Calculated properties

[DD-PBE0] an O vacancy holding one H in amorphous Ga-Sn-Zn oxide (Ga:Sn:Zn = 1:2:4), Fermi level at the conduction band minimum, against ½O2 and ½H2 (remark: a learned potential made the glass; not checked against measurements; some of its traps are shallow in r2SCAN, and may ionise in a larger cell; at some sites another trap is over 1 eV lower): site-to-site variation (standard deviation) of ΔH_f for the defect with charge -1 = 0.40 eV
[rev-vdW-DF2 with HSE06 band edges] MgZn3Se4 in P-43m, W on Zn's site, an ordered alloy, with the pure elements as reservoirs (remark: not checked against measurements): defect formation energy at mid-gap = 4.20 eV, stable charge state q at midgap E_F = 2 e
[HSE] C-type Y₂O₃, Ca_Y-N_O, in its lowest form at each charge (remark: the supercell may bias an open shell's anisotropy; not checked against measurements): minimum principal component of the elastic dipole tensor, charge state +1, Fermi level at the valence band maximum (positive for expansion) = -2.2 eV, median eigenvalue of P_ij for q = +1 and E_F = E_v (positive = lattice expansion) = 4.6 eV, most positive principal value of the elastic dipole tensor for charge state +1, Fermi level pinned at the VBM (positive for an expansive defect) = 10.0 eV
[r2SCAN+rVV10//rev-vdW-DF2] RhCl(CO)₂ adsorbed on O-precovered Rh(211) with 7.5 O atoms per nm², 1.07 nm² cell (remark: the same calculation in rev-vdW-DF2 missed its lab check on clean surfaces; the layer rearranges into a higher form than its reference, and a lower one may exist; the slab's lower magnetic state isn't used): surface binding energy of the adsorbate, E_b (negative if bound) = -3.30 eV
[r²SCAN] S on As's site with added H near the interface of Al2O3 on As-terminated In0.5Ga0.5As(001), 4.0 Å into the In0.5Ga0.5As from interface 1, the upper As-terminated (001) face of In0.5Ga0.5As against Al2O3 (remark: one site in one model; not checked against measurements): binding energy of H referenced to interstitial H (9.1 Å into In₀.₅Ga₀.₅As), Fermi energy at the VBM of In₀.₅Ga₀.₅As, positive = bound = 0.21 eV, E_bind(H) w.r.t. H_i 9.1 Å into In₀.₅Ga₀.₅As, positive if bound, E_F = E_midgap of In₀.₅Ga₀.₅As = 0.40 eV, ΔE_b (positive if bound) with respect to H_i 9.1 Å deep in the In₀.₅Ga₀.₅As, E_F = E_CBM(In₀.₅Ga₀.₅As) = 0.59 eV
[PBE0-D3(BJ)/SMD//B3LYP-D4 with no outer waters and a literature proton hydration energy] the aqueous equilibrium [Pb(C6H5O2)(H2O)2]⁺ ⇌ [Pb(C6H4O2)(H2O)2] + H⁺, ligand, in any protonation state: catecholate (remark: the same calculation in ωB97M-V/SMD missed its lab check; the method's mean absolute error on like measurements is 4.1 log units): pKa value at 25 °C = 4.9
[ωB97M-V/SMD//B3LYP-D4 with no outer waters] aqueous [Cu(C6H8N3O2)(H2O)4]⁺, octahedral, doublet, ligand bound by 1 amine N and 1 ring N, protonated at ring N; ligand, in any protonation state: L-histidinate: HOMO energy = -9.105 eV, lowest unoccupied molecular orbital (LUMO) energy (state may be diffuse) = -0.504 eV, solvation free energy (continuum model) = -446.2 kJ/mol, dipole moment about the center of mass = 22.74 D
[r2SCAN+rVV10 on rescaled PBEsol geometries] Ru in P6₃/mmc, #194, atomic boron adsorbed on the (0001) surface, unreconstructed, with the A step (close-packed, with a square microfacet), on the vicinal (01-19) surface with terraces 10.5 Å wide on average, between A and B steps in turn, one B per 8.1 Å of step (remark: this method missed its lab check): step-edge binding energy E_b (most favourable terrace site to most favourable step site, positive for attraction to the step) = 0.77 eV, step energy change Δβ per unit length (B moved from terrace to step) = -95 meV/Å, log10 enrichment factor of the preferred step site over the preferred terrace site from dilute-limit Boltzmann statistics at 25 °C = 13.0, log10 enrichment factor of the preferred step site over the preferred terrace site from dilute-limit Boltzmann statistics at 200 °C = 8.2, log10 enrichment factor of the preferred step site over the preferred terrace site from dilute-limit Boltzmann statistics at 400 °C = 5.7
[HISS] cubic Sc₂O₃, point defect N_O, net spin 1 μB at charge +4 and 2 μB at charge +3, in a metastable form at charge +4 (remark: may be a broken-symmetry spin state; one charge is never the lowest (negative U); an unsure charge correction; the host itself traps this carrier about as well; this method missed its lab check): trap level E_t − E_v (4+/3+) = 0.45 eV, trap depth E_c − E_t (4+/3+) = 6.21 eV
[r²SCAN] amorphous Ga-Zn mixed oxide with a molar Ga-to-Zn ratio of 1:1, Ga atom (bonded to 5 O; 2.30 Å from the defect) at interstitial H (charge +1; as a hydroxyl; nearest metals Zn at 2.3 Å, Ga at 2.3 Å, Zn at 2.4 Å, Ga at 2.6 Å and Ga at 2.6 Å) (remark: such values missed their lab check; a learned potential made the glass): ⁷¹Ga NMR quadrupolar coupling parameter C_Q = 12.3 MHz, quadrupolar asymmetry parameter η_Q = 0.04
[DD-PBE0 on HSE06 geometries] hexagonal La₂O₃ in P3̄m1, #164, Si_La-V_O, charge 0, spin 1/2, on the O site with 4 La at a mean 2.39 Å, about Cs symmetry, nucleus: La with 7 O at 2.36 to 2.77 Å, 3.99 Å from the atom with the most spin, mean of 2 alike (remark: this charge is never the stable one): Voronoi spin population of the atom = 0.002 electrons
[r²SCAN] β-Ga₂O₃ in C2/m, #12, C_O-V_O, on the O site with 3 Ga neighbours at a mean 1.91 Å and the O site with 4 Ga neighbours at a mean 2.01 Å, net spin 0 μB at charge 0 and 1 μB at charge -1 (remark: one charge is never the lowest (negative U)): mass-weighted lattice relaxation ΔQ between the 0 and -1 charge states = 10.00 amu^½ Å, peak atomic displacement for the 0/-1 charge-state pair = 1.13 Å
[LC-ωPBE-D3(BJ)/SMD//B3LYP-D4 with no outer waters] displacement of H₂O from [Cr(H₂O)₆]³⁺ by C₂H₇NO to form [Cr(C₂H₈NO)(OH)(H₂O)₄]³⁺ in aqueous solution, ligand, in any protonation state: ethanolamine (remark: the same calculation in ωB97M-V/SMD missed its lab check; the method's mean absolute error on like measurements is 10.4 log units): base-10 logarithm of the binding constant K at 25 °C = 11.6
[ωB97M-V//r2SCAN+rVV10] 3/4-ML F-covered AlN(0001) (ML = one F per top Al), ligand transfer F* + Hacac → acac* + HF, which hands acac to a top Al atom (originally bonded to 3 N and 3 F), 1.33 nm² cell (remark: not checked against measurements; the polar slab has an unscreened field): adsorption energy before reaction (negative if bound) = -3.74 eV, reaction energy from the separated reactants to the adsorbed products, before desorption = -3.60 eV, ΔE_r between separated reactants and separated products, surface in its lowest-lying structure found = -2.20 eV
[PBEsol ΔSCF on r2SCAN+rVV10 geometries] fluorinated (001)-oriented m-HfO₂ slab with 7.6 bridge-bonded F atoms per nm², surface Hf atom (bonded to 4 O and 2 F, and to F of the adsorbate; 1.1 Å below the adsorbate-free surface's top heavy atom; one of 2 alike) beside reacted hexafluorobutadiene (split into C4F5 (on Hf and O) and F (on Hf)), coverage 0.95 per nm² (remark: its lab check passed, but had no case like this; one of several forms of this termination; the surface is metastable, as it has a lower form; its calibration, in a metal, may not carry over; other products may be lower; less sure for a transition metal in a compound): BE(Hf 4f7/2) relative to E_vac of the surface prior to adsorption (single-line experimental calibration) = 22.30 eV
[LDA] polar Pca2₁ phase of ZrO₂ with 12.5 cat.% Sc and 6.25 cat.% Mo, stress-free, one quasi-random Zr26Sc4Mo2O64 cell, lowest unconstrained path found for polarization reversal in 32 formula units (remark: not checked against measurements): transition-state energy for polarization switching, relative to the initial polar state = 17.8 meV per formula unit